First-principles data

When an In atom (bonded to 4 O; to 5 O without the defect; 2.75 Å from the defect) at an O vacancy holding one H (charge +1; as H on metal; the missing O was bonded to 4 In; nearest metals In at 2.1 Å, In at 2.2 Å, In at 2.4 Å, In at 2.7 Å and Zn at 3.0 Å) in amorphous In-Ga-Zn oxide (In:Ga:Zn = 2:1:3) is calculated with r2SCAN meta-GGA (remark: such values missed their lab check, which had only other elements; a learned potential made the glass), the ¹¹⁵In quadrupolar coupling constant C_Q is -298 MHz and the η (EFG) is 0.82.

When Pd(111) slab, initially bare, with F surface coverage of 30.5 atoms per square nanometre (0.79 nm² surface cell) is calculated with r²SCAN+rVV10 (remark: a rebuilt layer, which a real surface needn't reach; its electronic state is in doubt; r2SCAN+rVV10's magnetism here may be an artefact), the mean Bader charge before modification of surface Pd bonded to 1 F of the added atoms is 0.03 e, the Q_Bader (mean, after modification) of surface Pd bonded to 1 added F is 0.17 e, the mean d(Pd–Pd) of intact back bonds, pre-modification, surface Pd receiving 1 added F is 2.750 angstrom and the mean d(Pd–Pd) of intact back bonds, post-modification, surface Pd with 1 added F is 2.787 angstrom.

When the reaction Rh(acac)(cod)* → Rh(CH3C(O)CHC(CH2)O)(cod)* + H* on Rh(111) precovered with 23.5 B per nm² (1.57 nm² cell, acac: acetylacetonate, cod: 1,5-cyclooctadiene) is calculated with harmonic transition-state theory on rev-vdW-DF2 (remark: this method missed its lab check on clean surfaces' barriers; the layer has a lower arrangement that the search missed; the surface itself rearranges; the search may have missed a lower arrangement of the layer; may be too fast, as any rise to the separated fragments isn't counted), the base-10 logarithm of the reactive sticking coefficient at 300 °C is 0.0.

We ran r2SCAN meta-GGA on the N–vacancy complex (N_{S}–V_{S}) in 2H-WS₂ in P6₃/mmc, hexagonal (2H polytype, at the measured lattice, charge +1, C3v symmetry, local vibrational mode: the highest of 2, 2-fold degenerate) and found that its ν_harm(¹⁵N) − ν_harm(¹⁴N) for isotopic substitution of the defect N is -24.1 cm^-1.

We ran RPBE on rescaled r²SCAN geometries on an isolated [0001] nanowire with a diameter of 0.81 nm, made of intermetallic Pt₂Al₃ in P3̄m1, trigonal (17 atoms/cell, cell formula Al₁₀Pt₇, 300 K, I ∥ wire axis) (remark: not checked against measurements) and found that its ballistic conductance is 4.95 G₀, its ballistic Landauer conductance per cross-sectional area G/A is 0.716 ×10¹⁵ S/m², its area-normalized ballistic conductance relative to bulk is 2.22 and its CRTA conductivity divided by the bulk value at identical τ is 1.40.

We ran DD-PBE0 on HSE06 geometries on the C–N complex (C_{N}–N_{O}) in sinoite (Si₂N₂O) (charge -1, spin 1/2, about C1 symmetry, nucleus: O with 2 Si at 1.62 to 1.63 Å, 2.81 Å from the atom with the most spin) and found that its Fermi contact hyperfine coupling a_iso of ¹⁷O is -7.13 MHz, its A_dip(¹⁷O) (A∥ = A_iso + 2A_dip) is -3.27 MHz, its nuclear quadrupole coupling constant of ¹⁷O is -5.11 MHz and its Voronoi atomic spin population ρ is 0.020 electrons.

When the substitutional Al-Ti pair (both on Ru sites) in Ru in P6₃/mmc, hexagonal (4.23 Å pair in a 96-site cell, parent sites 4.27 Å apart, 3 host atoms common to both first shells) is calculated with r2SCAN meta-GGA, the change in relaxation volume upon pair formation is 0.2 Å3, the maximum displacement d_max of the host atoms is 0.03 angstrom, the Bader charge on Al is 1.99 e, the minimum Al-Ru distance is 2.66 angstrom, the displacement of Al from the ideal lattice site is 0.01 angstrom and the Bader charge on Ti is 1.42 e.

When a surface Al atom (bonded to 6 Ni and 4 Al, and to Cl and W of the adsorbate; 0.1 Å above the adsorbate-free surface's top heavy atom) beside intact adsorbed WCl6 on bare, unpassivated (110) NiAl (adsorbate coverage of 1.08 per nm²) is calculated with PBEsol ΔSCF on r²SCAN+rVV10 geometries (remark: its lab check passed, but had no case like this; partly dissociated, with a bond stretched by over 18%; may be in another magnetic state; at best metastable, as a reacted form is lower), the Al 2p3/2 BE shift from the substrate signal is 0.37 eV.

We ran HSE06 hybrid DFT on the Ge–S complex (Ge_{Al}–S_{N}) in aluminum nitride AlN (charge +1, spin 1/2, about Cs symmetry, nucleus: S with 3 Al at 2.23 to 2.27 Å and 1 Ge at 2.34 Å, part of the defect, 2.34 Å from the atom with the most spin) (remark: this charge is never the stable one) and found that its ³³S nuclear quadrupole coupling constant is -6.04 MHz, its quadrupole asymmetry parameter is 0.03, its Voronoi atomic spin population ρ is -0.004 electrons and its p-projected spin magnetization within the atom's PAW sphere is -0.003 electrons.

We ran ωB97M-V/C-PCM//B3LYP-D4 on the aqueous reaction SiHF(SiH3)2 + NH2OH → SiHF(ONH2)(SiH3) + SiH4 (undissociated molecules at 1 mol/L in pure water, no explicit solvent) (remark: checked against only a few measurements) and found that its ΔG_rxn at 25 °C is -103.4 kJ/mol.

When HfH(NH) adsorbed on HfN(100) exposing both Hf and N atoms is calculated with rev-vdW-DF2 (remark: this method missed its lab check), the formation energy E_f with respect to solid hafnium and gaseous NH₃ and H₂ is -1.12 eV.

We ran LAK on r²SCAN geometries on an O atom (bonded to 3 Ga; 3.56 Å from the defect) at an O vacancy (charge 0; the missing O was bonded to 3 Ga; nearest metals Ga at 1.5 Å, Ga at 1.6 Å, Ga at 2.1 Å, Ga at 3.6 Å and Ga at 3.7 Å) in amorphous oxide of Ga and Zn in the atomic ratio 5:1 (remark: such values missed their lab check; a learned potential made the glass) and found that its nuclear quadrupole coupling constant C_Q of ¹⁷O is 4.04 MHz.